1. beryllium zinc telluride (Be$_{2}$ZnTe$_{3}$) in Cc, monoclinic, $\mathrm{Al_{Zn}}$, 1-in-6 replacement: r2SCAN substitutional energy 1.71 eV
2. Al2SiO5 in Pnnm, Li substituting for Si, 1 in 4: PBEsol substitutional energy 9.97 eV
3. Zr$_{2}$MoCu intermetallic in Fm-3m, cubic, $\mathrm{W_{Mo}}$, 1-in-8 replacement: MS-B86bl (remark: doubtful: it includes the strain energy of another functional's geometry) substitutional energy 0.39 eV
4. CdHg$_{5}$SeTe$_{5}$ in P1, triclinic, $\mathrm{I_{Te}}$ (site 1 of 5), 1-in-10 replacement: r2SCAN+D4 (remark: doubtful: it includes the strain energy of another functional's geometry) substitutional energy -0.12 eV
5. barium gold zinc silicide (BaAuZn$_{2}$Si) in I4mm, tetragonal, $\mathrm{Cd_{Zn}}$, 1-in-10 replacement: r2SCAN substitutional energy 0.08 eV
6. orthorhombic AuLi7N2 in Cmmm, orthorhombic, carbon replacing nitrogen, 1 out of 12: mBEEF (remark: doubtful: it includes the strain energy of another functional's geometry) substitutional energy 3.80 eV
7. Na$_{2}$Ga$_{2}$GeS$_{6}$ in Fdd2, orthorhombic, $\mathrm{Si_{Ge}}$, 1-in-4 replacement: r2SCAN substitutional energy -1.10 eV
8. chalcopyrite copper gallium telluride, $\mathrm{Sb_{Ga}}$, 1-in-10 replacement: PBEsol substitutional energy 1.69 eV
9. Li$_{2}$PbGeCl$_{6}$ in R3, rhombohedral, $\mathrm{Na_{Li}}$ (site 1 of 2), 1-in-6 replacement: PBEsol substitutional energy 0.15 eV
10. trirutile zinc tantalate, $\mathrm{Ge_{O}}$ (site 1 of 2), 1-in-24 replacement: PBEsol substitutional energy 7.99 eV
11. BaLaCuS$_{2}$Se in Cmcm, orthorhombic, $\mathrm{P_{Se}}$, 1-in-6 replacement: PET-OMat-S (machine-learned potential) substitutional energy 1.57 eV
12. wurtzite zinc oxide in P6$_{3}$mc, hexagonal, $\mathrm{Se_{Zn}}$, 1-in-18 replacement: BEEF-vdW substitutional energy 4.46 eV
13. B11 TiAg, $\mathrm{Cd_{Ag}}$, 1-in-16 replacement: LDA (remark: doubtful: it includes the strain energy of another functional's geometry) substitutional energy -0.10 eV
14. TiSn$_{3}$S$_{4}$Te$_{4}$ in Cm, monoclinic, $\mathrm{Cl_{Te}}$ (site 1 of 3), 1-in-8 replacement: HSE06 (remark: doubtful: it includes the strain energy of another functional's geometry) substitutional energy -1.39 eV
15. monocalcium aluminate in P2$_{1}$/m, monoclinic, $\mathrm{Pb_{Al}}$ (site 1 of 2), 1-in-8 replacement: PET-OMat-S+D3(BJ) (machine-learned potential) substitutional energy 7.82 eV
16. cesium rubidium indium iodide (Cs$_{2}$RbInI$_{4}$) in P2/m, monoclinic, $\mathrm{Br_{I}}$ (next to 3 Cs, 1 In and 2 Rb), 1-in-16 replacement: r2SCAN substitutional energy -0.41 eV
17. CrHfCN in Cm, monoclinic, $\mathrm{Fe_{Cr}}$, 1-in-8 replacement: HSE06 (remark: doubtful: it includes the strain energy of another functional's geometry) substitutional energy 2.19 eV
18. ytterbium copper antimonide (YbCuSb) in Cmc2$_{1}$, orthorhombic, $\mathrm{As_{Sb}}$, 1-in-8 replacement: SevenNet-0 (machine-learned potential) (remark: doubtful) substitutional energy -0.34 eV
19. Y$_{8}$Sb$_{3}$Te$_{4}$S in R-3m, rhombohedral, $\mathrm{Ge_{Sb}}$, 1-in-6 replacement: PBEsol substitutional energy 0.05 eV
20. Hf$_{4}$RhCu intermetallic in P4/mmm, tetragonal, $\mathrm{Au_{Cu}}$, 1-in-4 replacement: rev-vdW-DF2 (remark: doubtful: it includes the strain energy of another functional's geometry) substitutional energy -0.90 eV
21. CoN$_{2}$O$_{2}$I in Pnma, orthorhombic, $\mathrm{C_{N}}$ (site 1 of 2), 1-in-16 replacement: r2SCAN+D3(BJ) substitutional energy -0.95 eV
22. Cr2AgS4 in I41/amd, Hg substituting for Ag, 1 in 4: SevenNet-l3i5 (machine-learned potential) substitutional energy -0.14 eV
23. titanium disilicide in P3$_{2}$12, trigonal, $\mathrm{Ag_{Si}}$, 1-in-18 replacement: PBEsol substitutional energy 2.56 eV
24. zirconium tungsten aluminum carbide (Zr$_{3}$W$_{3}$Al$_{2}$C$_{4}$) in P3m1, trigonal, $\mathrm{Ti_{Zr}}$ (site 2 of 3), 1-in-12 replacement: SevenNet-0 (machine-learned potential) substitutional energy -0.21 eV